First-principles data

formula & space group & case & theory & remark & result \\
\hline
NiAgIn₄ & P4/mmm & - & DFT (PBEsol) & - & mean atomic volume 21.2 Å^3/atom \\
TaOBr₂I & C2/m & - & evGW0@r2SCAN & - & calculated energy gap 3.35 eV \\
Nb4B2SnSe & P-6m2 & - & MACE-MPA-0 (machine-learned potential) & - & formation energy -0.57 eV/atom \\
Ni₂Pt & P-3m1 & - & DFT (PBEsol) & - & mean density of states in a window of roughly ±0.2 eV centred on EF 1.590 states/eV per atom; ⟨vF⟩ 2.771 10⁵ m/s; spin polarisation in the vicinity of the Fermi level -73.84 %; arithmetic mean of the Voigt and Reuss shear moduli 106.2 GPa; Hill-averaged Young's modulus 277.9 GPa; elastic stiffness coefficient c11 420.1 GPa \\
C₁₀H₁₀O₄Te₂ & P-1 & at 0.5 GPa & rVV10 & doubtful & effective mass of electrons 1.61 mₑ \\
Rb₃CoH₆ & Fm-3m & - & DFT (PBEsol) & doubtful & Poisson's ratio (Voigt–Reuss–Hill average) 0.245; longitudinal wave velocity of the polycrystalline aggregate 3.606 km s⁻¹; polycrystalline transverse sound velocity 2.095 km s⁻¹; θD^el 281.2 K \\
tetragonal CrB & I41/amd & - & r2SCAN meta-GGA & - & mean density of states in a window of roughly ±0.2 eV centred on EF 0.497 states/eV per atom \\
Pb₃SeTe₂ & I4/mmm & - & PET-OMAD-S (machine-learned potential) & without LO-TO splitting & maximum zone-center phonon frequency (no LO-TO splitting) 112 cm⁻¹ \\
ZnCrSi₄O₁₀ & P4/ncc & - & HISS & - & maximum atom-resolved spin moment 3.351 μB \\
TaNb2SiC4 & P3m1 & P3m1 order with 20% unlike pairs & SevenNet-l3i5 (machine-learned potential) & - & mean atomic volume 13.4 Å^3/atom \\
NiRhAl₂ & Imm2 & on the lattice of NiAgAl2 & DFT (PBEsol) & - & mean density of states in a window of roughly ±0.2 eV centred on EF 0.685 states/eV per atom; ⟨vF⟩ 3.638 10⁵ m/s \\
Ir₅CuAl₄ & P4/mmm & - & WC & - & mean density of states in a window of roughly ±0.2 eV centred on EF 0.274 states/eV per atom \\